First-principles data

1. SnGe3O8 (Pmmm): SevenNet-0 (machine-learned potential) ΔHf -1.62 eV atom⁻¹
2. ordered ZnSe0.5Te0.5 (P3m1, trigonal), ε_biax = +1.5% in the (11-20) plane: GLLB-SC theoretical Eg 0.76 eV [lab value: unstrained ZnSe0.5Te0.5 (alloy, F-43m): band gap = 2.12 eV]
3. ordered In0.5Ga0.5As (P3m1, trigonal): DFT (r2SCAN) (remark: doubtful: the gap is so narrow that the bands may be crossed or inverted) theoretical Eg 0.12 eV [lab value: In0.5Ga0.5As (alloy, F-43m): band gap = 0.72 eV (polycrystal, 300 K, direct, n = 5e16 to 2.5e18 cm-3, photoconductivity)]
4. ordered In0.875Ga0.125As (Pm, monoclinic): PBE+D4 ΔHf -0.19 eV atom⁻¹
5. BaSrFeBiSe6 (F-43m, cubic), at p = 1.5 GPa: DFT (r2SCAN) magnetic moment per atom 0.41 μB/atom
6. Hg4S3Te (I-42m), +2.4% biaxial strain in the (001) plane, other dimensions held: DFT-PBEsol average nearest-neighbor distance 2.627 angstrom, shortest center-to-vertex distance in the Te coordination polyhedron 2.796 angstrom, longest center-to-vertex distance in the Te coordination polyhedron 2.823 angstrom
7. Ag2PbGeSe4 (I-4, tetragonal): DFT-PBE harmonic mean of the directional hole effective masses 0.623 m_e
8. TlTe (I4/mcm), -2% biaxial strain in the (100) plane: DFT-PBEsol theoretical Eg 0.00 eV
9. t-Te: r2SCAN+D3(BJ) density ρ 6.190 g/cm3, average nearest-neighbor distance 2.850 angstrom, length of lattice vector a 4.470 angstrom, unit-cell parameter c 5.935 angstrom, mean distance d_avg of the 2 nearest atoms from the Te site 2.850 angstrom [lab value: density = 6.24 g/cm³ (hexagonal (trigonal symmetry), 298 K), a = 4.457, c = 5.929 Å (hexagonal (A8), 293 K)]
10. ordered InGa0.5Al0.5Se3 (P-6m2, hexagonal): MACE-MPA-0+D3(BJ) (machine-learned potential) second-order elastic constant C44 25.62 GPa, polycrystalline Poisson's ratio ν (Hill average) 0.395, vL (polycrystal) 4.029 km/s, aggregate shear-wave velocity VS 1.679 km/s, Debye temperature from elastic constants 195.0 K
11. ordered Cd0.5Hg0.5S0.5Se0.5 (P3m1, trigonal), ε_biax = -1% in the (0001) plane: PBE0 theoretical min. direct gap 1.206 eV
12. CaSnNCl (R3m), on the lattice of PbSnNCl: DFT-PBEsol average nearest-neighbor distance 2.505 angstrom, mean distance d_avg of the 6 nearest atoms from the Ca site 2.589 angstrom